At the PBEsol ΔSCF on r2SCAN+rVV10 geometries level, a surface O atom (bonded to 2 Al, and to Al of the adsorbate; accepting an H bond from O; level with the adsorbate-free surface's top heavy atom) beside the adsorbed product of the step O-AlMe2* → O-Al(CH2)* + CH4 (earlier: AlMe3 monomer binds at O-H and loses Me as CH4) on (0001)-oriented α-Al2O3 with its surface hydroxylated to 15.3 bridging OH per nm² (coverage 0.73 per nm²) (remark: its lab check passed, but had no case like this; the product may have lower forms) shows a core-level O 1s binding energy (from the vacuum level of the adsorbate-free surface, calibrated to one measured line) of 533.87 eV and a core-level O 1s binding-energy shift (relative to the substrate's own line) of -0.47 eV.
According to r2SCAN ΔSCF on r2SCAN+rVV10 geometries, an O atom (bonded to C; one of 2 alike) of intact adsorbed CoCp(CO)2 on dried amorphous SiO2, with strained, exposed Si and 1.4 free OH per nm² (coverage 0.69 per nm²) (remark: its lab check passed, but had no case like this; one small patch, and a learned potential made the glass; the surface is metastable, as it has a lower form; at best metastable, as a reacted form is lower) has a core-level O 1s binding energy (from the vacuum level of the adsorbate-free surface, calibrated to one measured line) of 540.12 eV, a core-level O 1s binding-energy shift (relative to the substrate's own line) of 1.95 eV, an initial-state part of the O 1s shift (relative to the substrate's own line) of 2.56 eV and a final-state (screening) part of the O 1s shift (relative to the substrate's own line) of -0.61 eV.
At the r2SCAN ΔSCF on r2SCAN+rVV10 geometries level, a surface O atom (bonded to H and Zn, and to Zn of the adsorbate; donating an H bond to O; 0.6 Å above the adsorbate-free surface's top heavy atom; one of 2 alike) beside reacted ZnEt2 (split into C2H5Zn (on O) and C2H5 (on Zn)) on hydroxyl-covered wurtzite-type ZnO(0001) bearing 5.6 bridge-bonded OH groups per square nanometer (coverage 0.92 per nm²) (remark: its lab check passed, but had no case like this; the slab has an unscreened polarization field; the slab's own field lowers the top's lines by roughly 0.2 eV against the substrate's; other products may be lower) shows a core-level O 1s binding energy (from the vacuum level of the adsorbate-free surface, calibrated to one measured line) of 534.38 eV, a core-level O 1s binding-energy shift (relative to the substrate's own line) of 1.10 eV and an initial-state part of the O 1s shift (relative to the substrate's own line) of 0.02 eV.
According to r2SCAN ΔSCF on r2SCAN+rVV10 geometries, an O atom (in C5HF6O2; bonded to C; accepting an H bond from O) of reacted hexafluoroacetylacetone (enol) (split into C5HF6O2 (on Hf) and H (on O)) on aminated m-HfO2(001) (3.8 μ-NH2 nm⁻², 3.8 μ-OH nm⁻²) (coverage 0.95 per nm²) (remark: its lab check passed, but had no case like this; the surface is metastable, as it has a lower form; other products may be lower) has a core-level O 1s binding energy (from the vacuum level of the adsorbate-free surface, calibrated to one measured line) of 536.32 eV, a core-level O 1s binding-energy shift (relative to the substrate's own line) of 1.61 eV, an initial-state part of the O 1s shift (relative to the substrate's own line) of 0.90 eV and a final-state (screening) part of the O 1s shift (relative to the substrate's own line) of 0.71 eV.
According to HSE06 ΔSCF on r2SCAN+rVV10 geometries, a surface O atom (bonded to 3 La, and to Si of the adsorbate; 0.6 Å above the adsorbate-free surface's top heavy atom) beside reacted SiHCl3 (split into Cl2HSi (on La and O) and Cl (on La)) on bare h-La2O3(0001) (coverage 0.83 per nm²) (remark: its lab check passed, but had no case like this; other products may be lower; a little less sure, as it converged slowly) has a core-level O 1s binding energy (from the vacuum level of the adsorbate-free surface, calibrated to one measured line) of 535.78 eV.